When Li₄Al₂₀O₃₁ [P1, triclinic] is calculated with TASK, the calculated band gap is 5.33 eV.

When Ag₂ZnSiTe₄ [I-42m, tetragonal] is calculated with HSE, the calculated band gap is 0.96 eV.

When Hf₂Ti₂V₂O₁₃ [Cmm2, orthorhombic] is calculated with HSE, the calculated band gap is 2.81 eV.

When Si3PON5 [P1] is calculated with HSE, the calculated band gap is 6.02 eV.